At the r²SCAN level, a F₆PbRb₂(011̄1) slab [P3̄m1] shows an ionization energy of 9.19 eV.